| crystal | space group | system | functional | remark | result |
|---|---|---|---|---|---|
| gas-phase dissociative ionization e⁻ + (CH2SiCl2)2 → C2H4Cl3Si2⁺ (SMILES Cl[Si]1C[Si](Cl)(Cl)C1) (rearranged) + Cl + 2 e⁻ | - | parent molecule: 1,1,3,3-tetrachloro-1,3-disilacyclobutane | PBE0-D3(BJ)//ωB97X-D3(BJ) | not checked against measurements | thermochemical threshold energy at 0 K 11.86 eV |
| one H atom on free-standing monolayer h-BN with a divacancy | - | - | rev-vdW-DF2 on r²SCAN+rVV10 geometries | r2SCAN+rVV10 missed the one such barrier measured; only between two bound sites, not for getting free; leaving the opening costs more; partly strain, at r2SCAN+rVV10's lattice constant | barrier to pass through the sheet from where it lands 0.05 eV |
| gas-phase dissociative ionization e⁻ + EtOH → C2H5 + OH⁺ + 2 e⁻ | - | parent molecule: ethanol | ωB97M-V//ωB97X-D3(BJ) | - | thermochemical threshold energy at 0 K 16.94 eV |
| single Rh adatom on a pseudomorphic Rh monolayer on Ir(111) | - | - | r²SCAN+rVV10 | not checked against measurements; the program warned about an electronic state; functionals disagree on its spin; the added element's arrangement is assumed | hopping diffusion barrier in the easiest direction 0.163 eV |
| RhH(PF3)4(ads) → Rh(PF3)4(ads) + H(ads) on RhAl(110) with mixed Al/Rh termination | - | - | RPBE//rev-vdW-DF2 | this method puts whole depositions too far uphill | reaction energy (each species adsorbed separately) -0.11 eV |
| 2×1-reconstructed Si(001), otherwise H-terminated | - | reaction Br* + H* → HBr(g) (recombinative desorption) at the two atoms of one dimer (Ge-Br and Ge-H), 2.36 nm² cell | transition-state theory on ωB97M-V//r²SCAN+rVV10 with a CCSD(T) cluster correction | r2SCAN+rVV10 missed its lab check on barriers; the products lie above the transition state; the saddle may be that of another motion | log10 of the rate constant of crossing the barrier in s⁻¹ (400 °C) -1.2; log10 of the rate constant of crossing the barrier in s⁻¹ (600 °C) 2.4; log10 of the rate constant of crossing the barrier in s⁻¹ (800 °C) 4.6; log10 of the rate constant of crossing the barrier in s⁻¹ (1000 °C) 6.1 |
| CHNH2(ads) → CHNH(ads) + H(ads) on CoAl(110) with mixed Al/Co termination | - | - | optB88-vdW//rev-vdW-DF2 | the same calculation in rev-vdW-DF2 missed its lab check | activation barrier from the adsorbed reactant 0.82 eV |
| α-quartz SiO2 | P3221, No. 154 | hydrogen at an interstitial site (H(i)), charge 0, spin 1/2, about C2 symmetry, nucleus: O with 2 Si at 1.61 Å, 2.72 Å from the atom with the most spin, mean of 2 alike | HSE06 hybrid DFT | this charge is never the stable one | principal ¹⁷O hyperfine value (smallest in size) 0.32 MHz; principal ¹⁷O hyperfine value (middle in size) 0.37 MHz; principal ¹⁷O hyperfine value (largest in size) -5.21 MHz; core-polarization part of the isotropic ¹⁷O hyperfine coupling 1.19 MHz |
| tetragonal P4mm BaTiO3(001) slab between two TiN(001) contacts held at the same potential | - | 17 cation planes thick, ending in TiO2, rock-salt TiN strained to fit the film, abrupt single-domain model, planes counted from the interface that the polarization points away from | r²SCAN+rVV10 | not checked against measurements; the electrode is strained by up to 6.1% | density of states at the Fermi level in cation plane 1 0.30 per eV per cation; density of states at the Fermi level in cation plane 2 0.0031 per eV per cation; density of states at the Fermi level in cation plane 3 0.067 per eV per cation; density of states at the Fermi level in cation plane 4 0.0010 per eV per cation; density of states at the Fermi level in cation plane 5 0.079 per eV per cation; density of states at the Fermi level in cation plane 6 0.0012 per eV per cation |
| NH2/NH-terminated β-Si3N4(0001) with 6.0 NH2 nm⁻² and 6.0 NH nm⁻² | - | C atom (bonded to 3 H and Al; one of 2 alike) of intact adsorbed AlMe2(OiPr), coverage 0.67 per nm² | r²SCAN ΔSCF on r²SCAN+rVV10 geometries | its lab check passed, but had no case like this | core-level C 1s binding energy (from the vacuum level of the adsorbate-free surface, calibrated to one measured line) 287.21 eV |
| the reactant complex of the gas-phase ligand exchange Ni(tmeda)Cl2 + Si2H6 → NiH(tmeda)Cl + SiH3SiH2Cl | - | triplet; tmeda: tetramethylethylenediamine | ωB97X-V | - | Ni-Cl distance (bond that the reaction breaks) 2.26 Å; Ni-Cl Mayer bond order (bond that the reaction breaks) 0.76; Si-H distance (bond that the reaction breaks) 1.49 Å; Si-H Mayer bond order (bond that the reaction breaks) 0.86; Ni-H distance (bond that the reaction forms) 2.42 Å; Ni-H Mayer bond order (bond that the reaction forms) 0.09 |
| Yb-doped antipolar orthorhombic Pbca Hf0.5Zr0.5O2 with 18.8% Yb on the cation sites and 4.69% charge-compensating O vacancies on the O sites | - | stress-free, one quasi-random Hf13Zr13Yb6O61 cell | r²SCAN+rVV10 | a more distorted form of the stress-free antipolar phase is lower | effective coordination number of O 3.4; mean bond length of O 2.151 Å |